{"formula": "clean Al(111) single-crystal surface", "case": "ordered monolayer of the phosphonic acid C10H6F17O3P (R-PO(OH)2 → RPO3* + H2, R = 1H,1H,2H,2H-perfluorodecyl), 3.63 molecules per square nanometre, with 1 in the computational cell", "xc": "rev-vdW-DF2", "remark": "not checked against measurements", "substrate workfunction (WF) before SAM deposition [eV]": 4.30}